Calculated properties

Crystal	System	Functional	Remark	Thermochemical onset at 0 K [eV]
gas-phase dissociative ionization e⁻ + hfac → CF3CCHC(O)CF3 + O⁺ + 2 e⁻	parent molecule: the neutral radical of the hexafluoroacetylacetonato ligand	ωB97M-V//ωB97X-D3(BJ)	not checked against measurements	19.22